{"formula": "thorium nitride bromide", "sg": "P4/nmm", "xc": "r2SCAN+rVV10", "average partial charge on thorium by Bader partitioning [e]": 2.45, "average partial charge on nitrogen by Bader partitioning [e]": -1.71, "average partial charge on bromine by Bader partitioning [e]": -0.74}
{"formula": "Sc₄FeCo₃", "sg": "I4/mmm", "xc": "r2SCAN meta-GGA", "density ρ [g/cm³]": 5.43}